DFT results

threefold-coordinated oxygen vacancy adjacent to Mg in HfO2 at Δμ(O) = −3 eV by r2SCAN (Freysoldt) (remark: Fermi level 2 eV below the conduction edge) → formation energy 2.02 eV